First-principles data

With HSE06, we obtain for a complex of zinc on the gallium site and boron on the gallium site in alpha-GaN (charge 0, spin 1/2, about C1 symmetry, nucleus: Zn with 4 N at 2.01 to 2.14 Å, part of the defect, 3.83 Å from the atom with the most spin) (remark: the isotropic part lacks core polarization) a principal ⁶⁷Zn hyperfine value (smallest in size) of -0.18 MHz, a principal ⁶⁷Zn hyperfine value (middle in size) of -0.38 MHz and a principal ⁶⁷Zn hyperfine value (largest in size) of -0.46 MHz.
With HSE06, we obtain for Mg on Al's site next to Zn on Al's site in α-Al2O3 (R-3c) (charge 0, spin 1, about C1 symmetry, nucleus: Zn with 6 O at 1.92 to 2.24 Å, part of the defect, 2.24 Å from the atom with the most spin) (remark: the isotropic part lacks core polarization) a principal ⁶⁷Zn hyperfine value (smallest in size) of -46.3 MHz, a principal ⁶⁷Zn hyperfine value (middle in size) of -53.2 MHz and a principal ⁶⁷Zn hyperfine value (largest in size) of -65.8 MHz.
With HSE06, we obtain for Ag on Zn's site next to Mg on Zn's site in wurtzite ZnO (P63mc) (charge +1, spin 1, about C1 symmetry, nucleus: Zn with 4 O at 1.95 to 2.03 Å, 3.31 Å from the atom with the most spin) (remark: the isotropic part lacks core polarization) a principal ⁶⁷Zn hyperfine value (smallest in size) of -4.48 MHz, a principal ⁶⁷Zn hyperfine value (middle in size) of -4.95 MHz and a principal ⁶⁷Zn hyperfine value (largest in size) of -6.16 MHz.